[PBEsol on r²SCAN+rVV10 geometries] a free-standing (001) film of 6 cation layers cut from polar orthorhombic (Pca21) HfO2, polar axis c, 1×2 cell, with 2 × (OH⁻ added on the positive face and H⁺ added on the negative face), doped with 1 Al for Hf and 1 interstitial H per 52 Å² cell, dopants in the outermost cation layer at the polarization's positive face (remark: not checked against measurements; sensitive to the arrangement of H): E_vac offset change vs. undoped film (P+ face minus P− face) = -0.28 eV
[ωB97X-D3(BJ)] gaseous AlMePh⁺, singlet, cation of: methyl(phenyl)aluminium: center-to-ligand d_min(Al–C) = 1.884 angstrom, maximum Al–C distance (central atom to ligand) = 1.905 angstrom, C-Al-C bond angle = 180 deg
[ωB97M-V/SMD//B3LYP-D4] OH⁻-induced splitting of B(OH)2-OB(OH)2 (B2O3 model cluster) at its B–O bond under aqueous conditions, explicit solvation by 3 further H2O, 1 mol dm⁻³ etchant, by an associative mechanism (remark: this method missed its lab check): gas-phase electronic energy component of the Gibbs free energy of activation at 25 °C = 63.2 kJ mol⁻¹, continuum solvation contribution to the Gibbs energy of activation at 25 °C = -14.5 kJ mol⁻¹, contribution of the zero-point energy change to the free energy of activation at 25 °C = -5.3 kJ mol⁻¹, thermal enthalpy contribution to ΔG‡ at 25 °C = -0.5 kJ mol⁻¹, entropy term (-TΔS) of the free energy barrier at 25 °C = 0.5 kJ mol⁻¹
[PBEsol ΔSCF on r²SCAN+rVV10 geometries] SiO2 (amorphous, dried, strained and exposed Si, free OH: 1.4/nm²), O atom (bonded to C and Si, and to Si of the surface) of intact adsorbed SiMe3(OEt), surface coverage 0.69 nm⁻² (remark: its lab check passed, but had no case like this; one small patch, and a learned potential made the glass; the surface is metastable, as it has a lower form): EB(O 1s) (adsorbate-free surface E_vac = 0, calibrated to one experimental line) = 539.61 eV, binding energy offset of the oxygen 1s photoemission peak from the substrate's own peak = 1.43 eV